Pnma MgB4(101) on Fm-3m NaF(100) by r²SCAN+rVV10 with HSE06 band edges → valence offset (film less substrate) 8.00 eV, conduction offset (film less substrate) -0.16 eV
tetragonal TiAlN₂ (001) [rock salt (100)] contact on hexagonal SrAs (10-10) by r²SCAN+rVV10 with HSE06 band edges (remark: this method failed a lab check: a barrier's change between two metals on one substrate) → electron barrier -0.06 eV, hole barrier 0.63 eV
rhombohedral MgB₉N (0001) covered by L12 CuAu₃ (111) by r²SCAN+rVV10 → shortest distance across 2.28 Å, interface dipole 0.80 eV
monoclinic Bi₂Se₃O₁₀ (11-1) covered by trigonal Te (10-10) by r²SCAN+rVV10 → work of separation 0.21 J/m², shortest distance across 2.94 Å, interface dipole -0.21 eV
polar orthorhombic hafnia-type ZrO₂ (110) covered by Os (0001) by r²SCAN+rVV10 with HSE06 band edges → electron barrier 2.43 eV
Fdd2 Y3Ge5(010) on P63mc MgTe(11-20) by r²SCAN+rVV10 with HSE06 band edges (remark: this method failed a lab check: a barrier's change between two metals on one substrate) → electron barrier 1.41 eV, hole barrier 1.70 eV
Ba(110) on TaN(10−10) (tungsten carbide structure) by r²SCAN+rVV10 (remark: this method failed its lab check) → work of separation 1.86 J/m², work of adhesion (at most twice the metal's surface energy) 0.80 J/m², contact angle 0 degrees
rhombohedral KNdTe₂ (0001) covered by cubic TiW (111) [bcc (111)] by r²SCAN+rVV10 → shortest distance across 2.93 Å, interface dipole 2.55 eV
amorphous ZrO₁.₄₅N₀.₃₆/InGaSb₂ stack by r2SCAN meta-GGA (remark: a learned potential made the glass; this method failed its lab check) → insulator density 5.311 g/cm³, insulator's optical permittivity 5.245
cubic GaSb (100) grown on tetragonal InGaSb₂ (001) [zincblende (100)], lattice match 4 by HSE06 hybrid DFT (remark: not checked against measurements) → valence offset (film less substrate) -0.12 eV, conduction offset (film less substrate) 0.42 eV
CaFe2O4-type SrY₂O₄ (001) grown on tetragonal HfO₂ (100) by r²SCAN+rVV10 with HSE06 band edges → valence offset (film less substrate) 1.18 eV, conduction offset (film less substrate) 0.18 eV
CaMoO₄ (001) covered by CuAu (101) by r²SCAN+rVV10 with HSE06 band edges → electron barrier 0.85 eV
SiC (110) [F-43m] covered by tetragonal Ba₄Sb₂O (001) by r²SCAN+rVV10 → work of separation 0.78 J/m², shortest distance across 2.74 Å, interface dipole -1.51 eV
rock-salt NaH (100) covered by cubic TiN (100) by r²SCAN+rVV10 → shortest distance across 2.14 Å, interface dipole 1.48 eV
fcc Cu (111) contact on trigonal Nd₂O₂Se (0001) by r²SCAN+rVV10 with HSE06 band edges (remark: this method failed a lab check: a barrier's change between two metals on one substrate; 4f levels left out) → electron barrier 1.39 eV, hole barrier 1.59 eV
trigonal SrSb₂O₆ (11-20) covered by trigonal PtS₂ (0001) by r²SCAN+rVV10 → work of separation 0.35 J/m², shortest distance across 2.84 Å, interface dipole -0.19 eV